Simulation summary

Crystal  Symmetry  System  Method  Remark  Specific surface energy [J m-2]
(131)-oriented sodium cerate surface  #12  -  r2SCAN  -  0.61
(112̄1)-oriented Sn₂GeO₆ surface  #150  -  r2SCAN+rVV10  -  1.70
(111)-oriented chalcopyrite copper gallium diselenide surface  -  -  r2SCAN+rVV10  may be polar  0.73
(111)-oriented LiNiAl₂ surface  #225  no spin  r2SCAN  -  1.40
(0001)-oriented ZnAl₄ surface  #166  another cut  r2SCAN  -  0.92
(010)-oriented Ti₂Mo₂N₅ surface  #12  -  r2SCAN  -  1.27
(010)-oriented CaLu₂Rh₂GeSi₂ surface  #63  -  r2SCAN  -  0.72
(111)-oriented Ta₅GaSi₃ surface  #62  -  r2SCAN  -  2.12
(141)-oriented Mg₂ZnN₂ surface  #72  -  r2SCAN  perhaps lowered by a distortion  1.19
(100)-oriented δ-hafnium nitride surface  -  -  r2SCAN+rVV10  -  1.98
(010)-oriented Ce₂Ta₂C₃ surface  #65  -  r2SCAN  -  1.41
(011̄2)-oriented W₃Te₄ surface  #148  -  r2SCAN+rVV10  -  0.59
(010)-oriented Na₃Sr₂SbO₆ surface  #70  -  r2SCAN  -  0.62
(001)-oriented Sc₂Al₂S₂F₇ surface  #139  -  r2SCAN  -  0.73
karrooite (magnesium dititanate)  -  (011) face  PBEsol  -  0.97
Ca2InThTe4  I4/mmm  (001) surface  r2SCAN+rVV10  -  0.51
BiSnNb2S4  P21/c  (100) surface  r2SCAN+rVV10  perhaps lowered by a distortion  0.22
(0001)-oriented Sb₇Te surface  #166  -  r2SCAN+rVV10  -  0.21
Cs6Pb5GaBr18  P-1  (012) surface  r2SCAN+rVV10  perhaps lowered by a distortion  0.25
(310)-oriented CuGe₄Te₄ surface  #215  -  r2SCAN  perhaps lowered by a distortion  0.12
CaLaPd6B  F-43m  (110) surface  r2SCAN  -  1.39
(111)-oriented TiGeSi surface  #63  -  r2SCAN  -  1.31
Ni4Ta7VO24  P1  (2-10) surface  r2SCAN+U  may be polar  1.16
LaPtGa2  Cmcm  (170) surface  r2SCAN  -  1.12
(101)-oriented BaSrScGaSnO₃ surface  #129  -  r2SCAN  -  0.74
(0001)-oriented MgB₂C₂ surface  #167  -  r2SCAN  -  1.20
(211)-oriented Li₂Fe₃Ir₈Al₃ surface  #221  -  r2SCAN  -  2.70
(212)-oriented MgIr₂PtGe₂ surface  #62  -  r2SCAN  perhaps lowered by a distortion  1.30
Na2CaP2O7  P-1  (01-1) surface  r2SCAN  -  0.65
IrPt3Si2  Pmmm  (001) surface  r2SCAN  -  1.82
(001)-oriented Ca₅CdWO₆F₆ surface  #1  -  r2SCAN  -  0.79
RbYTe4  P4/nbm  (112) surface  r2SCAN+rVV10  may be polar  0.49